Calculations on a 2D slab of Hf2TiSe6 (space group P-31m, No. 162) (1 layer) with r2SCAN+D3(BJ) yield an electron affinity (EA) of 5.24 eV.
Calculations on the (001) face of LiYF4 (space group I41/a, No. 88) (10.7 Å film) with optB88-vdW yield an electron affinity (EA) of 2.00 eV.
With HSE06, we obtain for the (11-20) face of InGa3PAs3 (space group R3m, No. 160) (8.1 Å film) an electron affinity (EA) of 3.72 eV.
Calculations on a thin (100)-oriented layer of BaNiO2 (about 14 Å thick, with S for the outermost O) with vdW-DF-cx (remark: doubtful) yield an electron affinity (EA) of 3.53 eV.
Calculations on the (100) face of K2SnBr4 (space group C2/m, No. 12) (6.2 Å film) with optB88-vdW yield an electron affinity (EA) of 2.25 eV.
With r²SCAN, we obtain for the (010) face of SnGe4C (space group Cm, No. 8) (7.6 Å film) an electron affinity (EA) of 4.34 eV.
With r2SCAN+D3(BJ)-ATM, we obtain for the (100) face of Cu2GeSe3 (space group Cmc21, No. 36) (11.7 Å film) an electron affinity (EA) of 4.23 eV.
Calculations on the (100) face of CsCaBr3 (space group Cmcm, No. 63) (4.3 Å film) with HSE12s yield an electron affinity (EA) of 2.36 eV.
With HSE06, we obtain for the (010) surface of InMnF3 (space group Ama2) (13.5 Å film) (remark: not the ground state) an electron affinity (EA) of 2.28 eV.
Calculations on the (100) face of Ag2HgGeSe4 (space group I-42m, No. 121) (5.9 Å film) with HISS+SOC yield an electron affinity (EA) of 4.31 eV.
With TASK, we obtain for the (11-20) surface of HgSnSe (space group P3m1) (8.3 Å film) an electron affinity (EA) of 2.83 eV.
With PBEsol, we obtain for the (10-10) face of Ca2PbBr6 (space group P-31m, No. 162) (12.6 Å film) an electron affinity (EA) of 2.77 eV.
With HISS, we obtain for a (100) film of Pb4CdTe5 (about 8 Å thick ({322} on the underlying cubic axes), with Se for the outermost Te) an electron affinity (EA) of 4.04 eV.
With PBEsol, we obtain for a thin (110)-oriented layer of SrCaMgP2 (about 8 Å thick (on the ordered crystal's own axes), with Cd for the outermost Ca) an electron affinity (EA) of 2.98 eV.
Calculations on the (001) face of TlAt (space group Fm-3m, No. 225) (7.0 Å film) with r²SCAN (remark: doubtful: the k-points may have missed a band edge, or a crossing of bands) yield an electron affinity (EA) of 2.63 eV.
With HSE06, we obtain for the (110) face of Tl4ZrTe4 (space group C2/m, No. 12) (8.1 Å film) an electron affinity (EA) of 3.31 eV.